Calculations on Cu6InO8Cl (space group No. 225) with r2SCAN meta-GGA yield a DOS within ~0.4 eV of EF of 0.460 states/eV per atom.